formula, system, theory, average distance from calcium to the coordinated carboxyl oxygen [Å], d_avg(Ca–OH₂) [Å], number of hydrogen bonds donated to outer-sphere water molecules, number of solute–outer water hydrogen bonds with the solute as acceptor
aqueous-phase [Ca(C4H5O6)(H2O)7]+, "square antiprismatic, singlet, ligand bound by 1 carboxyl O, protonated at alcohol O ×2 and carboxyl O; ligand, in any protonation state: L-tartrate", B3LYP-D4/C-PCM with 12 explicit outer waters, 2.420, 2.515, 12, 6